Computed values

At the r2SCAN level, Hf2ZrN4 (Cmcm) shows an E_f of -1.95 eV atom⁻¹.
At the HSE06+D3 level, a sheet of PbZnTe2 (R3m) (1 layer) (remark: doubtful) shows a conduction band minimum below the vacuum level of 4.03 eV.
According to r2SCAN+rVV10, Pb-site Ga (next to 4 S and 2 Se) in SnPbSSe (P2/m, #10) (1 in 8) (remark: doubtful: the cells may differ in a second way, such as a distortion that only some of them made, so their differences needn't come from the stated change) has an energy of substitution of 0.76 eV.
According to HSE06, Cs2AgAuF6 (I4/mmm) has a lattice constant a of 6.438 Å, a unit-cell parameter c of 9.874 Å and a ρ of 5.556 g/cm³.
At the SevenNet-0 (machine-learned potential) level, C-site O in AlZnNb4C2 (P-6m2, #187) (1 in 8) shows an energy of substitution of -1.29 eV.
At the r2SCAN+rVV10 level, Fe-site vanadium in L12 Pd3Fe (Pm-3m, #221) (1 in 8) (remark: doubtful) shows a total spin magnetic moment of the cell of 33.35 μ_B.
At the rSCAN level, B-site S in Pt3B (P6_322, #182) (1 in 6) shows a near-Fermi-level density of states (DOS, window half-width ≈ 0.4 eV) of 0.473 states/eV per atom.
At the HSE06 level, a neutral P vacancy defect (site 4 of 5) in Al3GaInP5 (Cm, #8) (30-atom cell) (remark: doubtful: a hybrid seldom loses a moment, so this one has probably kept a false state from its start) shows a calculated widest gap in the density of states around E_F of 0.779 eV, a calculated HOMO-LUMO energy gap ΔE_HL of 0.000 eV, a total spin magnetic moment of the cell of 0.000 μ_B and a largest local spin magnetic moment μ_spin of 0.056 μ_B.
At the PBEsol level, P-site Si in Sr3Na3P2Sb (P31m, #157) (1 in 6) shows a total spin magnetic moment of the cell of 0.925 μ_B and a largest local spin magnetic moment μ_spin of 0.147 μ_B.
According to SCAN0, Ge substituting for As in K2Ca2PAs (P4mm) (1 in 4) has a calculated widest gap in the density of states around E_F of 1.167 eV, a calculated HOMO-LUMO energy gap ΔE_HL of 0.000 eV, a total spin magnetic moment of the cell of 1 μ_B and a largest local spin magnetic moment μ_spin of 0.304 μ_B.
At the HISS level, a neutral Ga vacancy in Ti5GaSb2 (I4/mcm) (32-atom cell) shows a near-Fermi-level density of states (DOS, window half-width ≈ 0.4 eV) of 0.564 states/eV per atom.
According to r2SCAN, F substituting for O (4-fold site) in Co4B6O13 (I-43m) (1 in 26) (remark: not the ground state) has a total spin magnetic moment of the cell of 23 μ_B and a largest local spin magnetic moment μ_spin of 2.535 μ_B.